Simulation summary

hexagonal B<sub>8</sub>BiTlZr<sub>5</sub> [P-6m2, #187] by r²SCAN+rVV10 -> density 7.92 g/cc, E<sub>compound</sub> − E<sub>competing</sub> phases 46 meV atom⁻¹, cohesive energy per atom 6.57 eV/atom, total DOS at the Fermi energy 0.19 per eV per atom
hexagonal Ga<sub>3</sub>Ta [P6/mmm, #191] by r²SCAN -> density 10.19 g/cc, cohesive energy per atom 4.22 eV/atom, total DOS at the Fermi energy 0.336 per eV per atom
Y2SnTe [R-3m] by r²SCAN -> density 5.82 g/cc, E<sub>compound</sub> − E<sub>competing</sub> phases 10 meV atom⁻¹, cohesive energy per atom 4.71 eV/atom, total DOS at the Fermi energy 0.15 per eV per atom
tetragonal Hf<sub>5</sub>Pd<sub>25</sub>Te<sub>8</sub> [I4/m, #87] by r²SCAN -> density 9.41 g/cc, E<sub>compound</sub> − E<sub>competing</sub> phases 51 meV atom⁻¹, cohesive energy per atom 4.61 eV/atom, total DOS at the Fermi energy 0.31 per eV per atom
rhombohedral O<sub>6</sub>Pb<sub>5</sub> [R3c, #161] by r²SCAN -> density 9.62 g/cc, E<sub>compound</sub> − E<sub>competing</sub> phases 188 meV atom⁻¹, cohesive energy per atom 3.84 eV/atom
orthorhombic Cu<sub>11</sub>O<sub>3</sub> [Cmme, #67] by r²SCAN -> density 7.24 g/cc, E<sub>compound</sub> − E<sub>competing</sub> phases 54 meV atom⁻¹, cohesive energy per atom 3.94 eV/atom, total DOS at the Fermi energy 0.14 per eV per atom
cubic HfOs<sub>2</sub>Sc [Fm-3m, #225] by r²SCAN -> density 15.02 g/cc, E<sub>compound</sub> − E<sub>competing</sub> phases 11 meV atom⁻¹, cohesive energy per atom 7.27 eV/atom, total DOS at the Fermi energy 0.58 per eV per atom
orthorhombic Au<sub>2</sub>Cr<sub>3</sub>Si<sub>6</sub> [Immm, #71] by r²SCAN -> density 8.41 g/cc, cohesive energy per atom 4.29 eV/atom, total DOS at the Fermi energy 0.162 per eV per atom
α-quartz SiO2 [P3221] by r²SCAN -> density 2.63 g/cc, E<sub>compound</sub> − E<sub>competing</sub> phases -390 meV atom⁻¹, cohesive energy per atom 6.47 eV/atom; vs experiment: density = 2.65 g/cm³ (α-quartz (low quartz)), cohesive energy = 6.3861 eV per atom (α-quartz, 0 K)
trigonal Ba<sub>7</sub>Br<sub>48</sub>Ca<sub>16</sub>Hg [P-31m, #162] by r²SCAN0 -> density 3.61 g/cc, E<sub>compound</sub> − E<sub>competing</sub> phases 34 meV atom⁻¹
rhombohedral C<sub>2</sub>MgN<sub>2</sub>TiZr<sub>2</sub> [R-3m, #166] by r²SCAN -> density 5.51 g/cc, E<sub>compound</sub> − E<sub>competing</sub> phases 69 meV atom⁻¹, cohesive energy per atom 6.56 eV/atom, total DOS at the Fermi energy 0.11 per eV per atom
Ni13Pd4PtIn6N4 [P4/mmm] by r²SCAN -> density 10.07 g/cc, E<sub>compound</sub> − E<sub>competing</sub> phases 40 meV atom⁻¹, cohesive energy per atom 4.35 eV/atom, total DOS at the Fermi energy 0.47 per eV per atom
orthorhombic C<sub>3</sub>CaEu<sub>4</sub>P<sub>2</sub> [Pnma, #62] by r²SCAN -> density 6.03 g/cc, E<sub>compound</sub> − E<sub>competing</sub> phases 34 meV atom⁻¹, cohesive energy per atom 4.82 eV/atom
tetragonal CaNiSi [P4/nmm, #129] by r²SCAN -> density 3.82 g/cc, E<sub>compound</sub> − E<sub>competing</sub> phases 15 meV atom⁻¹, cohesive energy per atom 4.38 eV/atom, total DOS at the Fermi energy 0.64 per eV per atom
rhombohedral GeTe [R-3m, #166] by r²SCAN -> density 5.54 g/cc, E<sub>compound</sub> − E<sub>competing</sub> phases -31 meV atom⁻¹, cohesive energy per atom 3.14 eV/atom, total DOS at the Fermi energy 0.02 per eV per atom; vs experiment: GeTe (R3m): density = 6.2 g/cm³ (approximate), cohesive energy = 589 kJ/mol, or 3.05 eV per atom (heats of formation)
CuPt-ordered AlAs<sub>2</sub>Ga [R3m, #160] by r²SCAN+rVV10 -> density 4.52 g/cc, E<sub>compound</sub> − E<sub>competing</sub> phases 3 meV atom⁻¹, cohesive energy per atom 3.75 eV/atom